Simulation summary

orthorhombic LiBVO4 (No. 62) by PBE+U => magnetic moment 0.14 Bohr magnetons per atom
A-type Eu2O3 (No. 164), on the lattice of Pr2O3 by PBE => magnetic moment 2.40 Bohr magnetons per atom